Calculations on Fe3NiSi4 in R3 with SevenNet-0 (machine-learned potential) yield a formation energy of -0.56 eV per atom. With PET-OMat-S (machine-learned potential), we obtain for Mn4CuAl5 in P4/mmm a formation energy of -0.29 eV per atom. With RPA@r2SCAN, we obtain for CaGeTe2 in P4/mmm a formation energy of -0.86 eV per atom. Calculations on Hf5Mn4Fe in P4/mmm with LDA (remark: doubtful) yield a formation energy of -0.20 eV per atom. With r2SCAN+rVV10, we obtain for YPt2Pb in P63/mmc (remark: doubtful: it includes the strain energy of another functional's geometry) a formation energy of -0.88 eV per atom. Calculations on TiFeSi2 in Fm-3m with RPA@PBEsol (remark: doubtful: it includes the strain energy of another functional's geometry) yield a formation energy of -0.10 eV per atom. Calculations on CeNiMg3Al in Cmcm with r2SCAN (remark: doubtful) yield a formation energy of -0.12 eV per atom. Calculations on TiPt4S4Se6 in P3m1 with rev-vdW-DF2 yield a formation energy of -0.57 eV per atom.